Computed values

Zn2Si2P3Bi in C2 was studied in HSE06 hybrid DFT, where its mean Bi-site bond distance (CN = 4) equals 2.627 Å.
Be₂Ge₂P₃Bi in C2 was studied in r2SCAN meta-GGA, where its mean Bi-site bond distance (CN = 4) equals 2.556 Å.
AlBiPAs in Cm was studied in r2SCAN meta-GGA, where its mean Bi-site bond distance (CN = 4) equals 2.895 Å.
In3GaAs3Bi in Cm was studied in r2SCAN meta-GGA, where its mean Bi-site bond distance (CN = 4) equals 2.801 Å.
Within r2SCAN meta-GGA, Al₅GaPBi₂Sb₃ in Cm is found to have a mean Bi-site bond distance (CN = 4) of 2.719 Å.
InBiO₃ in P2/m was studied in DFT (PBEsol), where its mean Bi-site bond distance (CN = 4) equals 2.230 Å.
Within r2SCAN meta-GGA, AuSnBi in C2 is found to have a mean Bi-site bond distance (CN = 4) of 3.018 Å.